DFT results

At the r2SCAN+rVV10 level, BiSbSe3 (Pnma) shows an axial strain ε_a (%) at a volume strain of 1% of 0.11, an axial strain ε_b (%) at a volume strain of 1% of 0.14 and a percent change in lattice parameter c per 1% change in volume of 0.75. At the r2SCAN+rVV10 level, CsSmMnSe3 (Cmcm) shows an axial strain ε_a (%) at a volume strain of 1% of 0.24, an axial strain ε_b (%) at a volume strain of 1% of 0.56 and a percent change in lattice parameter c per 1% change in volume of 0.20. According to r2SCAN meta-GGA, MgAuGa (P-62m) has an axial strain ε_a (%) at a volume strain of 1% of 0.16 and a percent change in lattice parameter c per 1% change in volume of 0.68. At the r2SCAN meta-GGA level, Ti2NbC (C2/m) shows an axial strain ε_a (%) at a volume strain of 1% of 0.30, an axial strain ε_b (%) at a volume strain of 1% of 0.28 and a percent change in lattice parameter c per 1% change in volume of 0.41. At the r2SCAN meta-GGA level, CaLaGa3O7 (Cmm2) shows an axial strain ε_a (%) at a volume strain of 1% of 0.39, an axial strain ε_b (%) at a volume strain of 1% of 0.27 and a percent change in lattice parameter c per 1% change in volume of 0.35. According to r2SCAN meta-GGA, Sb2O(SO4)2 (P4_12_12) has an axial strain ε_a (%) at a volume strain of 1% of 0.17 and a percent change in lattice parameter c per 1% change in volume of 0.66. According to r2SCAN meta-GGA, ordered Hf0.5Ti0.5N (P4/mmm) has an axial strain ε_a (%) at a volume strain of 1% of 0.34 and a percent change in lattice parameter c per 1% change in volume of 0.33. According to r2SCAN meta-GGA, chalcopyrite ZnGeAs2 has an axial strain ε_a (%) at a volume strain of 1% of 0.34 and a percent change in lattice parameter c per 1% change in volume of 0.33. At the r2SCAN meta-GGA level, Sc2C (P-3m1) shows an axial strain ε_a (%) at a volume strain of 1% of 0.27 and a percent change in lattice parameter c per 1% change in volume of 0.45. At the r2SCAN+rVV10 level, Ga2GeTe (I-42d) shows an axial strain ε_a (%) at a volume strain of 1% of 0.34 and a percent change in lattice parameter c per 1% change in volume of 0.32. At the r2SCAN meta-GGA level, D022 Pd3In shows an axial strain ε_a (%) at a volume strain of 1% of 0.36 and a percent change in lattice parameter c per 1% change in volume of 0.27. At the r2SCAN meta-GGA level, MoNiP2 (P63/mmc) shows an axial strain ε_a (%) at a volume strain of 1% of 0.36 and a percent change in lattice parameter c per 1% change in volume of 0.28. According to r2SCAN meta-GGA, MnCoAl2 (P4/mmm) has an axial strain ε_a (%) at a volume strain of 1% of 0.27 and a percent change in lattice parameter c per 1% change in volume of 0.45. According to r2SCAN meta-GGA, YOF (Pnma) has an axial strain ε_a (%) at a volume strain of 1% of 0.34, an axial strain ε_b (%) at a volume strain of 1% of 0.29 and a percent change in lattice parameter c per 1% change in volume of 0.37. According to r2SCAN meta-GGA, Y5Ge3 (P6_3/mcm) has an axial strain ε_a (%) at a volume strain of 1% of 0.27 and a percent change in lattice parameter c per 1% change in volume of 0.46. According to r2SCAN meta-GGA, EuPt4B (P6/mmm) (remark: In frozen waves, with the same functional and other k-points, the mode nearest to the one at 688i cm⁻¹ lies at 30, so that frequency is doubtful) has an axial strain ε_a (%) at a volume strain of 1% of 0.37 and a percent change in lattice parameter c per 1% change in volume of 0.26.